DFT results

Compound	Case	Theory	Remark	Result
gadolinium-doped tetragonal ZrO2 (space group P42/nmc) with Gd on 6.25% of its cation sites and compensating vacancies on 1.56% of its O sites	clamped to the polar phase's (111) plane at +1% biaxial strain, in its own lowest orientation, one quasi-random Zr30Gd2O63 cell	HSE06 on r2SCAN+rVV10 geometries	the same calculation in r2SCAN+rVV10 missed its lab check	ΔE vs. polar Pca21 film 4.3 meV per formula unit
P-4m2 Si3Ge doped with 1.5×10²¹ cm⁻³ B (12.5% of the Ge sites)	ordered alloy, periodic array of neutral dopants, at the undoped r2SCAN lattice, no spin-orbit coupling	TASK on r2SCAN geometries	not checked against measurements	shift with doping of the lowest-lying state of the split conduction band minimum (CBM) 0.140 eV; spectral weight of the lowest sublevel of the split CBM 85 %; energy shift on doping of the second-lowest component of the split conduction band minimum 0.503 eV; spectral weight of the second-lowest level of the split conduction band edge 13 %
amorphous In-Ga-Zn oxide (In:Ga:Zn = 4:2:3)	Ga atom (neighbours O at 1.82, 1.84, 1.86 and 1.89 Å; nearest metal Ga at 2.94 Å), defect-free, quenched sample 6	LAK ΔSCF on r2SCAN geometries	not checked against measurements; a learned potential made the glass	ΔBE(Ga 2p) relative to the Ga mean in the defect-free film 0.12 eV
clean (110) facet of W	reaction Hf(MeCp)2Me(OMe) → Hf(MeCp)2(OMe)* + Me* (Hf(MeCp)2Me(OMe) = methoxo(methyl)bis(methylcyclopentadienyl)hafnium) at a full inhibitor layer of acetic acid (bound by AcOH → C2H3O2* + ½ H2; 7.4 per nm²), less one molecule per cell,, 1.48 nm² cell, gas at 10 Pa	transition-state theory on optB88-vdW//r2SCAN+rVV10	not checked against measurements; from a constrained structure, not a true saddle; the inhibitors move aside, over an unknown barrier; with estimated vibrations	log10 of the first-order rate constant for reaction of the adsorbed species, in s⁻¹, at 250 °C -29.0